First-principles data

CaMoO3 (Pnma) / r2SCAN+U+rVV10 / largest site-resolved magnetic moment: 1.05 Bohr magnetons / energy of the lowest non-ferromagnetic order relative to the ferromagnetic state: -41 meV per magnetic atom
Fe23C6 (Fm-3m, cubic) / r²SCAN / largest site-resolved magnetic moment: 3.11 Bohr magnetons / μ_0M_s: 2.27 T / abs(P(EF)): 45 % / energy of the lowest non-ferromagnetic order relative to the ferromagnetic state: 40 meV per magnetic atom